First-principles data

r2SCAN meta-GGA run on Ar segregant at the Σ3 (111)[1-10] STGB in bcc Mo, one solute atom per 0.69 nm² (remark: only its sign was checked against measurements) finished: change in ideal work of separation per segregant atom, Rice-Wang thermodynamic model, segregant at its most favourable site on either fracture surface (negative if embrittling) = -6.67 eV, work of separation with solute minus that without, per area (solute at the most stable site of either fracture surface) = -1.55 J m⁻²
GGA-PBEsol run on S substituting for Sc at the coincidence interface of Al3Sc(111) with N-terminated wurtzite AlN(000-1), one solute atom per 1.16 nm², matched at 4:13 surface cells, rotated by 13.9°, AlN strained by 3.2% and 3.2% (remark: the same calculation in r2SCAN missed its lab check; an idealized interface, with no sites tried inside the AlN; the conductor would break within itself first; the fracture surfaces are metastable) finished: Rice-Wang ΔW_sep per solute, solute retained on the cleaved Al3Sc surface (< 0 embrittling) = -1.13 eV
GGA-PBEsol run on Co substituting for Si at the coincidence interface of C54 TiSi2(001) with Ti-terminated TiN(111), one solute atom per 1.38 nm², matched at 7:19 surface cells, rotated by 4.2°, TiN strained by -3.1% and -3.6%, with a the shortest axis and c the longest (remark: the same calculation in r2SCAN missed its lab check; an idealized interface, with no sites tried inside the TiN; may depend strongly on the coverage; the host has moments that may be an artifact; the interface was relaxed in a higher electronic state; the conductor would break within itself first) finished: Rice-Wang ΔW_sep per solute, solute retained on the cleaved TiSi2 surface (< 0 embrittling) = -0.26 eV
r2SCAN meta-GGA run on Te at the coincidence interface of Cu(111) with Ru(0001), one solute atom per 0.72 nm², matched at 13:12 surface cells, rotated by 16.1°, Ru strained by -2.7% and -2.7% (remark: this method missed its lab check; an idealized interface, with no sites tried inside the Ru; the conductor would break within itself first) finished: ΔW_sep per solute atom (Rice-Wang), solute on the Ru fracture surface, negative for embrittlement = -3.22 eV, ΔW_sep per unit area, solute staying with the Ru slab on separation = -0.72 J m⁻²
GGA-PBEsol run on interstitial C at the metastable form of the coincidence interface of NiAl(110) with N-terminated wurtzite AlN(000-1), one solute atom per 0.93 nm², matched at 8:11 surface cells, rotated by 12.4°, AlN strained by 3.7% and -2.7% (remark: the same calculation in r2SCAN missed its lab check; an idealized interface, with no sites tried inside the AlN; the clean interface may be only metastable; the fracture surfaces are metastable; the conductor would break within itself first) finished: Rice-Wang ΔW_sep per solute, solute retained on the cleaved NiAl surface (< 0 embrittling) = -0.48 eV
GGA-PBEsol run on Y segregant at the Al-terminated Mo(110)/α-Al2O3(0001) coincidence interface, one solute atom per 0.77 nm², matched at 11:4 surface cells, rotated by 7.1°, Al2O3 strained by 2.4% and -3.9% (remark: the same calculation in r2SCAN missed its lab check; an idealized interface, with no sites tried inside the Al2O3; the cell's two interfaces act on each other across the thin layer) finished: ΔW_sep per solute atom (Rice-Wang), solute on the Mo fracture surface, negative for embrittlement = -0.22 eV
RPBE+D4 run on niobium at the coincidence interface joining Mo(110) to a graphene bilayer, one solute atom per 1.12 nm², matched at 16:22 surface cells, rotated by 6.2°, graphene strained by -0.1% and -2.6% (remark: the same calculation in r2SCAN missed its lab check; an idealized interface, with no sites tried inside the graphene; its dispersion energy is unsure; its electronic state is unsure) finished: ΔW_sep per solute atom (Rice-Wang), solute on the Mo fracture surface, negative for embrittlement = -0.39 eV
rev-vdW-DF2 run on H at the coincidence interface of Cu(111) with two sheets of 2H-MoS2, one solute atom per 1.04 nm², matched at 19:12 surface cells, rotated by 6.6°, MoS2 strained by -0.2% and -0.2% (remark: the same calculation in r2SCAN missed its lab check; an idealized interface, with no sites tried inside the MoS2) finished: ΔW_sep per solute atom (Rice-Wang), solute on the Cu fracture surface, negative for embrittlement = -0.57 eV
RPBE run on cobalt on Mo sites in the tetragonal MoSi2(110) / Ti-terminated TiN(111) coincidence interface, one solute atom per 0.71 nm², matched at 4:9 surface cells, rotated by 0.1°, TiN strained by 0.9% and 0.6% (remark: the same calculation in r2SCAN missed its lab check; an idealized interface, with no sites tried inside the TiN; the conductor would break within itself first) finished: Rice-Wang ΔW_sep per solute, solute retained on the cleaved MoSi2 surface (< 0 embrittling) = -0.48 eV
GGA-PBEsol run on copper on Ni sites in the NiAl(110) / Ta-terminated WC-type TaN(0001) coincidence interface, one solute atom per 1.51 nm², matched at 13:20 surface cells, rotated by 16.1°, TaN strained by 1.5% and -0.6% (remark: the same calculation in r2SCAN missed its lab check; an idealized interface, with no sites tried inside the TaN; the conductor would break within itself first) finished: Rice-Wang ΔW_sep per solute, solute retained on the cleaved TaN surface (< 0 embrittling) = 0.46 eV
RPBE run on Al substituting for Co at the coincidence interface of Si-terminated CoSi2(111) with bcc Ta(110), one solute atom per 1.22 nm², matched at 5:8 surface cells, rotated by 24.7°, Ta strained by 0.5% and -1.5% (remark: the same calculation in r2SCAN missed its lab check; an idealized interface, with no sites tried inside the Ta; the conductor would break within itself first) finished: Rice-Wang ΔW_sep per solute, solute retained on the cleaved CoSi2 surface (< 0 embrittling) = -0.83 eV
RPBE run on B_Si at the coincidence-site interface between C54 TiSi2(001) and WC-structure TaN(0001) terminated by Ta, one solute atom per 1.38 nm², matched at 7:19 surface cells, rotated by 4.2°, TaN strained by -1.2% and -1.8%, with a the shortest axis and c the longest (remark: the same calculation in r2SCAN missed its lab check; an idealized interface, with no sites tried inside the TaN; the conductor would break within itself first) finished: Rice-Wang ΔW_sep per solute, solute retained on the cleaved TaN surface (< 0 embrittling) = 0.14 eV